We ran RPBE on diffusion of the Sc self-interstitial along the Σ3 (112)[1-10] symmetric tilt grain boundary in L12 Al3Sc (remark: not checked against measurements; the defect's lowest form includes an antisite, and might come apart) and found that its segregation energy relative to the same defect in bulk Al3Sc (negative = favourable) is -3.01 eV.
When diffusion of the interstitial N along the coincidence interface of Al3Sc(111) with Ta-terminated WC-type TaN(0001) (domain-matched at 1:4 surface unit cells, 0° twist, TaN carrying strains of -1.6% and -1.6%) is calculated with r2SCAN meta-GGA (remark: this method missed its lab check; an idealized interface), the segregation energy relative to the same defect in bulk Al3Sc (negative = favourable) is -0.40 eV.